| formula | space group | theory | remark | bulk over shear modulus | longitudinal sound speed [km/s] | transverse sound speed [km/s] | mean sound speed [km/s] | Debye temperature [K] | minimum lattice thermal conductivity [W/(m K)] |
|---|---|---|---|---|---|---|---|---|---|
| Ba2Sr(AsO4)2 | R-3m | r2SCAN | - | 2.16 | 4.95 | 2.65 | 2.96 | 355 | 0.92 |
| CrSnMoO6 (chromium tin molybdenum oxide) | P4_2nm | r²SCAN+U | - | 2.04 | 7.92 | 4.31 | 4.81 | 642 | 1.9 |
| Mn2V3Sb(PO4)6 | P1 | r²SCAN+U | - | 2.63 | 7.76 | 3.90 | 4.38 | 562 | 1.6 |
| intermetallic CaMg2In4 | I4/mmm | r2SCAN | metallic, and in good metals electrons carry most of the heat | 5.43 | 3.24 | 1.24 | 1.41 | 144 | 0.37 |
| intermetallic GdMg2Cu9 | P6_3/mmc | r2SCAN | metallic, and in good metals electrons carry most of the heat | 2.41 | 4.81 | 2.48 | 2.78 | 341 | 0.92 |
| La2FeRhGe4 | Amm2 | r2SCAN | metallic, and in good metals electrons carry most of the heat | 2.08 | 4.57 | 2.47 | 2.76 | 301 | 0.71 |
| BaSr2Pd2 | Cmc21 | r²SCAN+rVV10 | metallic, and in good metals electrons carry most of the heat | 2.55 | 2.79 | 1.42 | 1.59 | 146 | 0.30 |
| BaY2S4 (barium yttrium sulfide) | Cmcm | r²SCAN+rVV10 | - | 1.95 | 5.24 | 2.89 | 3.22 | 325 | 0.70 |
| intermetallic Y4Ni3Ga | Pmm2 | r2SCAN | metallic, and in good metals electrons carry most of the heat | 2.97 | 4.30 | 2.07 | 2.33 | 252 | 0.62 |
| intermetallic Ca7Mg3 | C2/m | r2SCAN | metallic, and in good metals electrons carry most of the heat | 2.05 | 4.63 | 2.51 | 2.80 | 253 | 0.49 |
| Mn4FeGe (manganese iron germanide) | Cmmm | r2SCAN | metallic, and in good metals electrons carry most of the heat | 1.79 | 5.03 | 2.85 | 3.17 | 397 | 1.1 |
| intermetallic YZr2Pd9 | P4/mmm | r2SCAN | metallic, and in good metals electrons carry most of the heat | 2.06 | 5.15 | 2.80 | 3.12 | 366 | 0.93 |
| Mn4ZnAlC2 (manganese zinc aluminum carbide) | P-6m2 | r2SCAN | metallic, and in good metals electrons carry most of the heat | 1.44 | 6.79 | 4.08 | 4.51 | 597 | 1.6 |
| intermetallic La2MgZn2 | Cmmm | r2SCAN | metallic, and in good metals electrons carry most of the heat | 2.43 | 3.31 | 1.70 | 1.91 | 191 | 0.42 |
| Sr3Al2WO9 (strontium aluminum tungsten oxide) | P-3m1 | r2SCAN | - | 1.62 | 7.15 | 4.16 | 4.61 | 611 | 1.7 |
| C10H8BrNO2 | P-1 | r²SCAN+rVV10 | - | 3.30 | 3.26 | 1.51 | 1.70 | 233 | 0.74 |